Calculated properties

Ba₆Co₂ON₆ (R-3) | r2SCAN | product of resistivity and electron mean free path along the least favourable axis 258 ×10⁻¹⁶ Ω m² | spin polarization of the current 100 %